First-principles data

## O-covered Ir(111) (0.25 ML, fcc sites, 2×2), C atom (in C14H17Ru; bonded to 2 H and 2 C; one of 2 alike) of the adsorbed product of the step Ru(EtCp)2 → C14H17Ru* + H* (Ru(EtCp)2 dissociates at a C-H bond of an ethyl's CH3), coverage 0.98 per nm²
RPBE ΔSCF on r2SCAN+rVV10 geometries results
remark: not checked against measurements; the product may have lower forms
core-level C 1s binding-energy shift (relative to C bonded to 2 H and 2 C in gaseous Ru(EtCp)2, after adding the adsorbate-free surface's work function): -1.23 eV

## amorphous SiO2 with 4.1 OH groups/nm², C atom (in C4H10Al; bonded to 3 H and C; one of 2 alike) of reacted AlEt3 (split into C4H10Al (on O) and C2H5 (on Si)), coverage 0.69 per nm²
r2SCAN ΔSCF on r2SCAN+rVV10 geometries results
remark: not checked against measurements; one small patch, and a learned potential made the glass; the surface is metastable, as it has a lower form; other products may be lower
C 1s core-level shift (CLS) referenced to the C atom with 3 H and one C as neighbors in an isolated triethylaluminum (TEA) molecule: -0.43 eV
initial-state part of the C 1s shift (relative to C bonded to 3 H and C in gaseous AlEt3): 0.32 eV
final-state (screening) part of the C 1s shift (relative to C bonded to 3 H and C in gaseous AlEt3): -0.75 eV

## Cu(111) (clean surface), C atom (in CH3; bonded to 3 H, and to 3 Cu of the surface) of the adsorbed product of the step SiMe3* → SiMe2* + Me* (earlier: SiMe3(NMe2) dissociates at its bond to NMe2), coverage 1.14 per nm²
r2SCAN ΔSCF on r2SCAN+rVV10 geometries results
remark: not checked against measurements; the product may have lower forms
C 1s binding energy plus the adsorbate-free surface's work function, minus the 1s binding energy of C bonded to 3 H and one Si in gas-phase Me3SiNMe2: -1.12 eV
C 1s core-electron binding-energy shift excluding final-state screening, relative to C coordinated by 3 H and Si in gas-phase SiMe₃(NMe₂), once the work function of the surface without adsorbates is added: 2.10 eV
core-hole screening contribution to the C 1s BE shift with respect to C bonded to 3 H and one Si in the free Me3SiNMe2 molecule, with the pre-adsorption work function added: -3.22 eV

## amorphous InGaZnO4 with 6.9 OH groups/nm², C atom (bonded to 3 H and Al; C-Al 1.97 Å) of intact adsorbed AlMe3, coverage 0.86 per nm²
HSE06 ΔSCF on r2SCAN+rVV10 geometries results
remark: not checked against measurements; one small patch, and a learned potential made the glass; the surface is metastable, as it has a lower form; at best metastable, as a reacted form is lower
C 1s core-level shift with respect to C bound to 3 H and Al in gaseous TMA: -1.74 eV

## bare W(110), C atom (in C10H10Hf; bonded to H, 2 C and Hf, and to W of the surface) of reacted HfCp2Me2 (split into C10H10Hf (on W) and 2 × CH3 (on W)), coverage 0.88 per nm²
PBEsol ΔSCF on r2SCAN+rVV10 geometries results
remark: not checked against measurements; other products may be lower
core-level C 1s binding-energy shift (relative to C bonded to H, 2 C and Hf in gaseous HfCp2Me2, after adding the adsorbate-free surface's work function): -0.53 eV

## Si0.5Ge0.5(100)(2×1) surface with one hydrogen atom bonded to each end of every dimer, C atom (in CH3; bonded to 3 H, and to Si of the surface) of reacted CH2 (turned into CH3 (with H from the slab, on Si)), coverage 0.82 per nm²
PBEsol ΔSCF on r2SCAN+rVV10 geometries results
remark: not checked against measurements; one random arrangement of the alloy; other products may be lower
C 1s CLS relative to C coordinated to 4 H in an isolated CH4 molecule: -2.06 eV

## (2×2)-O_hcp/Ru(0001) at θ_O = 0.25, C atom (in C4H12N2Si; bonded to 3 H and N; C-N 1.46 Å; one of 2 alike) of reacted SiH2(NMe2)2 (split into C4H12N2Si (on O and Ru) and 2 × H (on Ru)), coverage 0.99 per nm²
RPBE ΔSCF on r2SCAN+rVV10 geometries results
remark: not checked against measurements; other products may be lower; the hole is probably overscreened in this small cell
core-level C 1s binding-energy shift (relative to C bonded to 3 H and N in gaseous SiH2(NMe2)2, after adding the adsorbate-free surface's work function): -0.69 eV

## Mo(110)-(2×1) with 0.5 ML of O in threefold hollow sites, C atom (bonded to 2 H and 2 C; one of 2 alike) of intact adsorbed (benzene)(1,3-cyclohexadiene)ruthenium, coverage 0.89 per nm²
PBEsol ΔSCF on r2SCAN+rVV10 geometries results
remark: not checked against measurements; partly dissociated, with a bond stretched by over 18%; at best metastable, as a reacted form is lower; the hole is probably overscreened in this small cell; a charge-transfer final state, so the main line may lie higher
core-level C 1s binding-energy shift (relative to C bonded to 2 H and 2 C in gaseous Ru(C6H6)(chd), after adding the adsorbate-free surface's work function): 0.35 eV

## hydroxylated (001) face of monoclinic-phase HfO2 bearing 7.6 bridging OH groups per square nanometer, C atom (in C3H9Si; bonded to 3 H and Si; one of 3 alike) of the adsorbed product of the step O-H* + SiMe3(NMe2) → O-SiMe3* + HNMe2, coverage 0.95 per nm²
PBEsol ΔSCF on r2SCAN+rVV10 geometries results
remark: not checked against measurements; the product may have lower forms
C 1s core-electron binding energy (CEBE) relative to that of C with 3 H and one Si as bonded neighbours in the free Me3SiNMe2 molecule: -0.78 eV

## clean (110) surface of RuAl, C atom (in C4H4S; bonded to H and 2 C, and to Al and Ru of the surface) of reacted thiophene (rearranged), coverage 1.00 per nm²
PBEsol ΔSCF on r2SCAN+rVV10 geometries results
remark: not checked against measurements; other products may be lower
core-level C 1s binding-energy shift (relative to C bonded to H and 2 C in gaseous thiophene, after adding the adsorbate-free surface's work function): -1.04 eV

## wurtzite AlN [P63mc], complex of a carbon dopant on a nitrogen site and a missing nitrogen atom, charge 0, atom: C with 4 Al at 1.86 to 1.94 Å, part of the defect
PBEsol ΔSCF on r2SCAN geometries results
remark: such values missed their lab check
C 1s core-level binding energy shift relative to substitutional C on the N site in charge state -1: 0.75 eV

## OH/H-terminated Si(100)-(2×1) (one of each per dimer, all OH on the same side of the dimer row), C atom (in C3H7O; bonded to 3 H and C; one of 2 alike) of reacted acetone (turned into C3H7O (with H from the slab, on Si)), coverage 0.85 per nm²
PBEsol ΔSCF on r2SCAN+rVV10 geometries results
remark: not checked against measurements; other products may be lower
core-level C 1s binding-energy shift (relative to C bonded to 3 H and C in gaseous acetone): -2.08 eV

## Co(0001) (clean surface), C atom (in C7H10Pt; bonded to H, 2 C and Pt) of reacted Pt(MeCp)Me3 (split into C7H10Pt (on Co) and 2 × CH3 (on Co)), coverage 1.19 per nm²
RPBE ΔSCF on r2SCAN+rVV10 geometries results
remark: not checked against measurements; other products may be lower
core-level C 1s binding-energy shift (relative to C bonded to H, 2 C and Pt in gaseous Pt(MeCp)Me3, 1.43, 1.43 and 2.33 Å from its heavy neighbours, after adding the adsorbate-free surface's work function): -0.91 eV

## hydroxylated (0001) surface of α-Al2O3 with a bridging OH density of 15.3 nm⁻², C atom (in C7H9Ru; bonded to 2 H and 2 C) of the adsorbed product of the step O-H* + Ru(EtCp)2 → O-Ru(EtCp)* + EtCpH, coverage 0.73 per nm²
r2SCAN ΔSCF on r2SCAN+rVV10 geometries results
remark: not checked against measurements; the product may have lower forms
core-level C 1s binding-energy shift (relative to C bonded to 2 H and 2 C in gaseous Ru(EtCp)2): -1.01 eV
initial-state part of the C 1s shift (relative to C bonded to 2 H and 2 C in gaseous Ru(EtCp)2): -0.32 eV
final-state (screening) part of the C 1s shift (relative to C bonded to 2 H and 2 C in gaseous Ru(EtCp)2): -0.69 eV

## bare Pnma-NiSi(010) (shortest cell edge along b), C atom (in CH3; bonded to 3 H, and to Si of the surface) of reacted ZnMe2 (split into CH3Zn (on Ni and Si) and CH3 (on Si)), coverage 0.89 per nm²
r2SCAN ΔSCF on r2SCAN+rVV10 geometries results
remark: not checked against measurements; the thin slab distorts; the surface is metastable, as it has a lower form; other products may be lower
core-level C 1s binding-energy shift (relative to C bonded to 3 H and Zn in gaseous ZnMe2, after adding the adsorbate-free surface's work function): -1.34 eV
initial-state part of the C 1s shift (relative to C bonded to 3 H and Zn in gaseous ZnMe2, after adding the adsorbate-free surface's work function): 1.00 eV
final-state (screening) part of the C 1s shift (relative to C bonded to 3 H and Zn in gaseous ZnMe2, after adding the adsorbate-free surface's work function): -2.34 eV

## 4H-SiC, complex of a carbon-on-silicon antisite defect and an oxygen dopant on a carbon site, 4H polytype, charge +2, on the Si site with 4 C at 1.88 to 1.89 Å and the C site with 4 Si at 1.88 to 1.90 Å, atom: C with 3 C at 1.52 to 1.53 Å, part of the defect
PBEsol ΔSCF on r2SCAN geometries results
remark: such values missed their lab check; less sure, as charge may have moved towards the hole
C 1s XPS chemical shift vs. the mean of all carbon sites in the defect-free crystal: 3.67 eV

## β-Si3N4 [P63/m], complex of a carbon dopant on a nitrogen site and a missing nitrogen atom, charge 0, on the N site with 3 Si at 1.73 Å and the N site with 3 Si at 1.73 to 1.74 Å, atom: C with 3 Si at 1.68 to 1.77 Å, part of the defect
HSE06 ΔSCF on r2SCAN geometries results
remark: such values missed their lab check
C 1s core-level binding energy shift relative to substitutional C on the Si site in charge state 0: -7.72 eV

## clean C54-TiSi2(001), C atom (bonded to 2 H, C and Ga, and to Ti of the surface) of intact adsorbed GaEt3, coverage 0.64 per nm²
r2SCAN ΔSCF on r2SCAN+rVV10 geometries results
remark: not checked against measurements; the thin slab distorts; the surface is metastable, as it has a lower form; at best metastable, as a reacted form is lower
core-level C 1s binding-energy shift (relative to C bonded to 2 H, C and Ga in gaseous GaEt3, after adding the adsorbate-free surface's work function): -1.61 eV
initial-state part of the C 1s shift (relative to C bonded to 2 H, C and Ga in gaseous GaEt3, after adding the adsorbate-free surface's work function): 0.85 eV
final-state (screening) part of the C 1s shift (relative to C bonded to 2 H, C and Ga in gaseous GaEt3, after adding the adsorbate-free surface's work function): -2.46 eV

## nitrided SiO2 on the polar faces of 4H-SiC, C atom (bonded to 1 H at 1.09 Å and 3 Si at 2.00 to 2.02 Å; 3.0 Å from the defect's centre; 0.5 Å into the amorphous SiO2 from the interface at the Si face (0001) of 4H-SiC) at an O vacancy (charge 0; 2.0 Å into the amorphous SiO2 from the interface at the Si face (0001) of 4H-SiC) in a stack
PBEsol ΔSCF on HSE06 geometries results
remark: atoms' shifts narrowly missed their lab check; one small model of the interface; includes this model's interface dipole
ΔE_B(C 1s) relative to the mean E_B inside the 4H-SiC without the defect: 0.51 eV
initial-state part of ΔE_B(C 1s) w.r.t. the mean E_B of interior sites in 4H-SiC with the defect absent: 0.74 eV
C 1s CLS, final-state part (ref. mean line inside defect-free 4H-SiC): -0.23 eV